Calculated properties

Formula & Case & Method & Remark & Reaction energy for filling the oxygen vacancy with ½N2 (charge state 0 → -1, Fermi level at the CBM, negative if favorable) [eV] & Reaction energy for filling the oxygen vacancy with ½N2 (charge state +2 → -1, Fermi level at the CBM, negative if favorable) [eV] \\
\hline
O-site N dopant in amorphous InGaZnO (In/Ga/Zn = 1/4/1) & on a threefold-coordinated O site with Ga neighbors at 1.81, 1.93 and 1.94 Å in the pristine host & DD-PBE0 & a learned potential made the glass; not checked against measurements, and a related check on crystals missed; one site in one model; includes a lasting rearrangement of the glass & -1.69 & -3.55 \\